Simulation summary

CaMn7O12 in Im-3 by r2SCAN → net spin moment 1.35 Bohr magnetons per atom
Pb2SiO3(TeO3) in Pmc21 by r2SCAN → net spin moment 0.00 Bohr magnetons per atom
Lu2HgS2F4 in P-3m1 by r2SCAN+rVV10 → net spin moment 0.00 Bohr magnetons per atom
Mg3 N4 W1 in Cmcm by r2SCAN → net spin moment 0.00 Bohr magnetons per atom
RaTiO3 in Cmc21 by r2SCAN → net spin moment 0.00 Bohr magnetons per atom
GaAlV2O8 in C2 by r2SCAN → net spin moment 0.00 Bohr magnetons per atom
Sr2MgTeO6 in I4/m by r2SCAN → net spin moment 0.00 Bohr magnetons per atom
Cu1 Sn1 Y1 in P6₃mc by PBE → net spin moment 0.00 Bohr magnetons per atom